Calculated properties

GeIn2S2Te2 (space group I-4m2) (on the lattice of GeAs2S2Te2) was studied in r2SCAN meta-GGA, where its mean NN distance equals 2.722 Å and its mean bond length between the In site and its 6 nearest neighbours equals 2.756 Å. GaAl2AsSb2 (space group Pm) (+0.75% shear strain between [010] and [100]) was studied in GGA-PBE, where its mean NN distance equals 2.579 Å, its shortest bond length from As to its first coordination sphere equals 2.492 Å and its distance from As to its farthest first-shell neighbor equals 2.578 Å.